First-principles data

At the r2SCAN on r2SCAN+rVV10 geometries level, a surface Hf atom (bonded to 6 O, and to N of the adsorbate; 1.8 Å below the adsorbate-free surface's top heavy atom) beside intact adsorbed trisilylamine on hydroxylated monoclinic HfO2(-111), with 2.3 terminal OH and 2.3 bridging OH per nm² (coverage 0.76 per nm²) shows a Hf Bader charge (ground state) of 2.65 e and a net Bader charge of the core-ionized hafnium atom, core-hole charge included of 2.79 e.